Simulation summary

formula & space group & case & theory & result \\
\hline
dirubidium telluride & P6$_{3}$/mmc, hexagonal & at a pressure of 1.5 GPa & PET-MAD-S 1.6 (machine-learned potential) & lowest zone-center optical phonon frequency (negative if imaginary) 45.91 1/cm \\
CdCo$_{2}$SnO$_{6}$ & R3, rhombohedral & - & HSEsol & theoretical lowest direct bandgap 3.352 eV \\